Calculated properties

beta-gallia, Ca$_{\mathrm{Ga}}$-Cl$_{\mathrm{O}}$, charge +1, spin 1/2, on the O site with 3 Ga at a mean 1.91 Å and the Ga site with 6 O at a mean 2.00 Å, about C1 symmetry, nucleus: O with 3 Ga at 1.86 to 1.96 Å, 2.71 Å from the atom with the most spin / r2SCAN on HSE06 geometries / nuclear quadrupole coupling constant of ¹⁷O 6.23 MHz / net spin within the atom's Voronoi cell 0.068 electrons
amorphous oxide with a metal composition of In:Ga:Zn = 10:1:1, O atom (neighbours Ga at 1.89 Å (which has 3 O), In at 2.14 Å (5 O), In at 2.29 Å (5 O), In at 2.29 Å (6 O); 2.27 Å from the defect) at an O vacancy (charge 0; the missing O was bonded to 2 In and 1 Ga; nearest metals Ga at 1.5 Å, In at 1.6 Å, In at 2.3 Å, In at 3.2 Å and In at 3.5 Å) / LAK on r2SCAN geometries (remark: such values missed their lab check; a learned potential made the glass) / C_Q(¹⁷O) 2.95 MHz / asymmetry η$_{Q}$ of the quadrupole coupling tensor 0.53
cubic ordered In$_{0.25}$Al$_{0.75}$As in P$\bar{4}$3m, point defect Cr$_{\mathrm{i}}$, ordered alloy / r2SCAN with HSE06 band edges (remark: a lower state may be missing; less sure for a partly filled d or f shell; a charge may not be stable) / (+2/+1) thermodynamic transition level above the valence band edge 0.11 eV / (+2/+1) thermodynamic transition level below the conduction band edge 2.04 eV
interstitial H atom near the interface of Al$_{2}$SiO$_{5}$ with GaN(0001), 2.5 Å into the amorphous Al2SiO5 from interface 1, the Ga face, (0001), of GaN against Al2SiO5, bonded to 1 O at charge +1, bonded to 1 Al + 1 Si at charge -1 / TASK (remark: one site in one model; a metastable level in HSE06; includes a wider rearrangement of the stack; the same calculation in HSE06 missed its lab check) / 0/-1 trap level above the GaN valence band edge 0.58 eV
zinc-blende indium(III) phosphide, Cd$_{\mathrm{In}}$-Cd$_{\mathrm{In}}$, charge -1, spin 1/2, about C2v symmetry, nucleus: In with 4 P at 2.54 to 2.57 Å, 4.88 Å from the atom with the most spin, mean of 4 alike / HSE06 hybrid DFT (remark: probably depends on the cell's size) / net spin within the atom's Voronoi cell -0.002 electrons / l = 0 projected spin population in the atom's PAW sphere -0.001 electrons / integrated p spin density inside the atomic PAW sphere -0.003 electrons / d contribution to the site's PAW-sphere spin magnetisation 0.002 electrons
hydroxylated m-ZrO$_{2}$($\bar{1}$11) at a bridging OH coverage of 4.5 nm⁻², Cl atom (in HCl; bonded to H, and to Zr of the surface; accepting an H bond from O, donating an H bond to O) of reacted SOCl2 (split into OS (on O and Zr), HCl (with H from the slab, on Zr) and Cl (on Zr)), surface concentration Γ = 0.75 nm⁻² / r2SCAN+rVV10 (remark: other products may be lower) / interatomic distance between bonded Cl and H atoms 1.35 Å / length of the Cl-Zr bond to the substrate 2.95 Å / hydrogen-bond distance to the H of the donor O–H group 2.55 Å / length of the hydrogen bond donated to oxygen, measured between H and the acceptor 1.54 Å / height above the topmost non-hydrogen atom of the adsorbate-free surface 1.2 Å
cubic iridium in Fm$\bar{3}$m, molybdenum impurity atom on the (111) facet, unreconstructed stepped (332) surface, 12.5 Å wide terraces, close-packed B steps with triangular microfacets, one first-layer Ir at the step bottom replaced by Mo every 8.1 Å along the step / DFT (PBEsol) (remark: converged only to about 0.04 eV) / work function change relative to the clean surface 0.08 eV
reaction Ni(iPr-dad)* → Ni(CH3CH(CH2)NCHCHNCH(CH3)CH3)* + H* on Al-terminated NiAl(100), iPr-dad: 1,4-diisopropyl-1,4-diazabutadiene / optB88-vdW//rev-vdW-DF2 (remark: the same calculation in rev-vdW-DF2 missed its lab check) / transition-state energy relative to the adsorbed reactant 1.31 eV
a bilayer of H-WSTe (S-W-Te from the bottom) on H-WSTe (Te-W-S from the bottom) in AbA BaB stacking, sites lettered from the bottom, anions in capitals / optB86b-vdW (remark: not checked against measurements; sensitive to the choice of valence shells) / interlayer separation measured between the facing planes of atoms 3.044 Å
a-Si$_{2}$N$_{2}$O with coverages of 1.7 nm⁻² for NH$_{2}$, 3.4 nm⁻² for OH and 3.4 nm⁻² for NH, etch step (*N)(*O)2SiF + HCl(g) → (*N)(*O)SiClF + *OH (HCl breaking the Si-O back bond), at the reacting Si, whose initial neighbours F, O, O and N sit at 1.59, 1.62, 1.62 and 1.70 Å, with cleavage of the 1.62 Å bond, lateral cell area 1.18 nm² / HSE06-D3(BJ)//r2SCAN+rVV10 (remark: one patch of a glass that a learned potential made; one site of one small amorphous model; the surface is metastable, as it has a lower form) / computed initial thin-slab band gap including surface states 5.28 eV / highest occupied orbital energy of the initial slab on the absolute vacuum scale -6.67 eV / E$_{LUMO}$ − E$_{vac}$ of the slab before reaction -1.39 eV / computed thin-slab band gap including surface states at the transition state 5.32 eV
cubic boron monoarsenide in F$\bar{4}$3m, point defect Mn$_{\mathrm{B}}$, net spin moment: 4 μB for charge 0, 5 μB for charge -1 / r2SCAN meta-GGA (remark: such barriers missed their lab check, and real ones can be far lower) / classical e⁻ capture barrier (CCD curve crossing, q$_{initial}$ = 0) 2.01 eV / E$_{b}$ (Marcus), electron capture, q = 0 2.34 eV / Marcus barrier height for hole trapping at the defect with charge -1 0.54 eV
bare (10$\bar{1}$0) facet of hexagonal wurtzite ZnO, surface O atom (bonded to 2 Zn, and to Si of the adsorbate; 0.1 Å below the adsorbate-free surface's top heavy atom) beside the adsorbed product of the step SiCl3* → SiCl2* + Cl* (earlier: Si2Cl6 dissociates at its bond to SiCl3; SiCl3 = trichlorosilyl), surface concentration Γ = 0.75 nm⁻² / r2SCAN ΔSCF on r2SCAN+rVV10 geometries (remark: its lab check passed, but had no case like this; the product may have lower forms) / O 1s BE (vs. E$_{vac}$ of the adsorbate-free surface, one-point calibration to experiment) 536.79 eV / O 1s BE shift from the substrate signal 1.32 eV / initial-state contribution to the O 1s core-level shift relative to the substrate peak 0.70 eV / final-state contribution to the O 1s core-level shift relative to the substrate peak 0.62 eV
4H-carborundum, Al$_{\mathrm{Si}}$-V$_{\mathrm{C}}$, hk pair with h on the C sublattice and k on the Si sublattice, net magnetic moment 1 μB when the charge is 0 and 0 μB when it is -1 / HISS (remark: the spin is unsure; from an extrapolated curve; such barriers missed their lab check, and real ones can be far lower) / E$_{b}$,p (classical, CC diagram, q = -1 before capture) 2.36 eV
the gas-phase ion-pair formation e⁻ + CrCp(OH) → CrCp⁺ + OH⁻ + e⁻ / B2GP-PLYP-D3(BJ)//ωB97X-D3(BJ) (remark: not checked against measurements) / thermochemical onset at 0 K 8.99 eV
NH$_{2}$/NH-terminated β-Si$_{3}$N$_{4}$(10$\bar{1}$0) (4.5 NH$_{2}$ nm⁻², 4.5 NH nm⁻²), band of the antisymmetric C-H stretch of CH3 bonded to N (the highest in wavenumber of 3 such; 5 modes per cell) at the reacting site after the step N-H* + Hf(NMe2)4 → N-Hf(NMe2)3* + HNMe2, cell area 1.3 nm² / rev-vdW-DF2 (remark: the product may have lower forms) / mean internuclear distance r of the bonds taking part in the stretch 1.104 Å
amorphous oxide with a metal composition of In:Ga:Zn = 1:1:4, O atom (bonded to 1 Ga and 2 Zn; 3.65 Å from the defect) at an O vacancy holding two H (charge +2; as one H on metal and a hydroxyl; the missing O was bonded to 1 In, 1 Ga and 2 Zn; nearest metals Ga at 1.9 Å, Zn at 2.0 Å, In at 2.6 Å, Ga at 3.3 Å and Zn at 3.5 Å) / r2SCAN meta-GGA (remark: not checked against measurements; a learned potential made the glass; the structure isn't a minimum in HSE06; without the cell's charged background, about 0.2 eV higher per unit of positive charge; with the core hole its sign may differ) / O 1s XPS binding energy shift (initial-state approximation) referenced to the mean of all O sites in the defect-free film -0.19 eV / initial-state oxygen 1s core-electron binding energy minus that of the same atom without the defect 0.13 eV